1. pair of neutral Nb and Cs atoms in vacuum, lowest state found, E(AB) − E(A) − E(B): scalar-relativistic r2SCAN (remark: not checked against measurements) interaction potential at an internuclear distance of 0.8 Å 646.1 eV, interaction potential at an internuclear distance of 0.9 Å 415.9 eV, interaction potential at an internuclear distance of 1 Å 277.0 eV, interaction potential at an internuclear distance of 1.1 Å 187.3 eV, interaction potential at an internuclear distance of 1.2 Å 127.3 eV, interaction potential at an internuclear distance of 1.3 Å 87.49 eV
2. single Sn atom on Se-deficient freestanding monolayer 1H-MoSe2, one Se atom removed from the top surface, as-landed position, atom supplied from below: r2SCAN+rVV10 (remark: this method missed its lab check) z (mid-plane of the sheet = 0) -3.34 Å
3. amorphous In-Zn-O with In:Zn = 1:2, Zn atom (neighbours O at 1.85, 1.97 and 1.99 Å; nearest metal Zn at 2.85 Å; 2.02 Å from the defect) at an O vacancy (charge +1; the missing O was bonded to 2 In and 2 Zn; nearest metals In at 1.8 Å, Zn at 2.0 Å, In at 2.6 Å, Zn at 3.0 Å and Zn at 3.0 Å): HSE06 on r2SCAN geometries (remark: a learned potential made the glass; this form is never the stable one in HSE06) s contribution to the local spin moment in the PAW sphere 0.023 electrons, p-orbital spin population in the atom's PAW sphere 0.033 electrons, d contribution to the atomic spin moment inside the PAW sphere 0.010 electrons
4. surface-hydroxylated m-ZrO2(-111) (4.5 OH_br/nm²), surface Zr atom (bonded to 6 O, and to Cl of the adsorbate; 1.5 Å below the adsorbate-free surface's top heavy atom) beside reacted SiMe3Cl (split into C3H9Si (on O) and Cl (on Zr)), coverage 0.75 × 10¹⁴ cm⁻²: r2SCAN on r2SCAN+rVV10 geometries (remark: other products may be lower) ground-state Bader charge of Zr 2.64 e, Bader charge on Zr in the core-hole state, including the charge of the hole 2.69 e